harmonic transition-state theory on r²SCAN+rVV10//rev-vdW-DF2 predicts that the elementary step Ni(CO)4* → Ni(CO)3* + CO* on NiAl(110) (Al/Ni termination) precovered with 5.3 CH3 per nm² (lateral cell area: 0.94 nm²) (remark: the same calculation in rev-vdW-DF2 missed its lab check on clean surfaces' barriers; any barrier to entering the layer is left out; may be too fast, as any rise to the separated fragments isn't counted) has a log10 of the probability of reaction per impinging gas molecule at 300 °C, provided the layer does not block it of 0.0. harmonic transition-state theory on rev-vdW-DF2 predicts that the dissociation of adsorbed MoOCl4 into adsorbed MoCl4 and O on CO-precovered Mo(110) (5.3 CO per nm²) (lateral cell area: 1.12 nm²) (remark: this method missed its lab check on clean surfaces' barriers; the saddle has no imaginary mode on a rigid slab; the layer rearranges into a higher form than its reference, and a lower one may exist; any barrier to entering the layer is left out; may be too fast, as any rise to the separated fragments isn't counted; further bonds break past the saddle) has a log10 of the probability of reaction per impinging gas molecule at 300 °C, provided the layer does not block it of 0.0. harmonic transition-state theory on r²SCAN+rVV10//rev-vdW-DF2 predicts that the step HCHO* → CH2* + O* on hfac-precovered Ir(111) (1.9 hfac/nm²) (1.61 nm² cell, hfac: hexafluoroacetylacetonate) (remark: the same calculation in rev-vdW-DF2 missed its lab check on clean surfaces' barriers; any barrier to entering the layer is left out) has a log10 of the probability of reaction per impinging gas molecule at 300 °C, provided the layer does not block it of -3.4. harmonic transition-state theory on optB88-vdW//rev-vdW-DF2 predicts that SiH3CH3(ads) → CH3(ads) + SiH3(ads) on NbSi2(10-12) (Si termination, Cl precoverage 9.1 nm⁻²) (lateral cell area: 1.53 nm²) (remark: the same calculation in rev-vdW-DF2 missed its lab check on clean surfaces' barriers; the layer has a lower arrangement that the search missed; the surface itself rearranges; the layer rearranges into a lower form than its reference; the search may have missed a lower arrangement of the layer; may include a further rebuilding of the surface; only an estimate, as no saddle converged) has a log10 of the probability of reaction per impinging gas molecule at 300 °C, provided the layer does not block it of -15.9. harmonic transition-state theory on r²SCAN+rVV10//rev-vdW-DF2 gives the HCOOH* → COOH* + H* step on ruthenium(0001) carrying 1.3 preadsorbed 1,3-cyclohexadiene (chd) molecules per nm² (1.59 nm² cell, chd: 1,3-cyclohexadiene) (remark: the same calculation in rev-vdW-DF2 missed its lab check on clean surfaces' barriers; the search may have missed a lower arrangement of the layer; any barrier to entering the layer is left out) a log10 of the probability of reaction per impinging gas molecule at 300 °C, provided the layer does not block it of 0.0. harmonic transition-state theory on RPBE//rev-vdW-DF2 predicts that the reaction AlCl3* → AlCl2* + Cl* on Al-terminated γ-TiAl(110) precovered with 3.7 CH3CH(CH3)O per nm² (lateral cell area: 1.37 nm²) (remark: the layer rearranges into a higher form than its reference, and a lower one may exist; the search may have missed a lower arrangement of the layer; any barrier to entering the layer is left out; no saddle, as the path falls straight to the products; may be too fast, as any rise to the separated fragments isn't counted) has a log10 of the probability of reaction per impinging gas molecule at 300 °C, provided the layer does not block it of -11.6. harmonic transition-state theory on RPBE//rev-vdW-DF2 predicts that CH3CH2OH(ads) → CH3CH2O(ads) + H(ads) on MeCp-covered Rh(111) (1.9 MeCp/nm²) (lateral cell area: 1.57 nm²) (remark: any barrier to entering the layer is left out) has a log10 of the probability of reaction per impinging gas molecule at 300 °C, provided the layer does not block it of -11.3. harmonic transition-state theory on optB88-vdW//rev-vdW-DF2 predicts that the reaction AlH3(N(CH3)3)* → AlH2(N(CH3)3)* + H* on Al-terminated RuAl(100) precovered with 2.5 (EtCp) per nm² (lateral cell area: 1.61 nm²) (remark: the same calculation in rev-vdW-DF2 missed its lab check on clean surfaces' barriers; the layer rearranges into a higher form than its reference, and a lower one may exist; the search may have missed a lower arrangement of the layer; any barrier to entering the layer is left out; may be too fast, as any rise to the separated fragments isn't counted) has a log10 of the probability of reaction per impinging gas molecule at 300 °C, provided the layer does not block it of -4.2. harmonic transition-state theory on r²SCAN+rVV10//rev-vdW-DF2 predicts that the reaction Co(CH2CHCH2)(CO)3* → Co(CH2CHCH2)(CO)2* + CO* on Si-terminated CoSi2(111) precovered with 2.7 N(CH3)2 per nm² (1.49 nm² cell) (remark: the same calculation in rev-vdW-DF2 missed its lab check on clean surfaces' barriers; the path may rise further; any barrier to entering the layer is left out; only an estimate, as no saddle converged; may be too fast, as any rise to the separated fragments isn't counted) has a log10 of the probability of reaction per impinging gas molecule at 300 °C, provided the layer does not block it of -2.1.